Computed values

Compound & Case & Theory & Remark & Electronic energy of the singlet relative to the triplet [eV] \\
\hline
gaseous TaOI & name: iodooxotantalum & r2SCAN-D4//ωB97X-D3(BJ) & the singlet is spin-contaminated, so the true gap may differ much; a ground state's spin is unsure & 0.08 \\